r2SCAN gives a two-dimensional structure of ordered GeTe0.5Se0.5 (remark: doubtful: it includes the strain energy of another functional's geometry) a mixing enthalpy ΔH_mix with respect to GeTe and GeSe in the same 2D structure of 7.401 meV per atom.